Simulation summary

1. Br1 Sb1 Sn2 (No. 166): PBE a 4.501 Å, unit cell dimension c 22.11 Å, crystal density 5.640 g/cc, mean nearest-neighbor separation 3.134 Å, avg. distance from Br to its 6 NNs 3.300 Å
2. O6 Sn1 Sr2 Ti1 (No. 87), antimony replacing tin, 1 in 4: PBE a 5.665 Å, unit cell dimension c 8.144 Å, mean dopant-site bond length (CN = 6) 2.098 Å, relative change in mean atomic volume 0.690 %
3. Au1 Li1 Sn2 (No. 164), indium replacing lithium, 1 in 9: r2SCAN a 4.402 Å, unit cell dimension c 5.532 Å, mean dopant-site bond length (CN = 8) 3.013 Å, relative change in mean atomic volume 1.825 %
4. ordered W0.5Mo0.5O3 (No. 6): rev-vdW-DF2 a 3.842 Å, b 3.740 Å, unit cell dimension c 7.291 Å, crystal density 6.128 g/cc, mean nearest-neighbor separation 1.788 Å, β (conventional cell) 103.6 degrees
5. Mg1 O2 Sr1 (No. 62): PBE a 5.888 Å, b 3.377 Å, unit cell dimension c 11.41 Å, crystal density 4.215 g/cc, mean nearest-neighbor separation 2.144 Å, minimum nearest-neighbour distance 1.978 Å
6. Pt3 Ru5 (No. 187), gold replacing platinum (next to 9 Pt and 3 Ru), 16.7% Au: r2SCAN a 2.733 Å, unit cell dimension c 17.81 Å, mean dopant-site bond length (CN = 12) 2.826 Å, relative change in mean atomic volume 0.918 %
7. ordered NaBr0.75Cl0.25 (No. 221), tellurium replacing bromine, 16.7% Te: PBE a 6.041 Å, mean dopant-site bond length (CN = 6) 3.104 Å, relative change in mean atomic volume 3.803 %
8. ordered In0.5Al0.5As0.5Sb0.5 (No. 156): LDA a 4.261 Å, unit cell dimension c 7.084 Å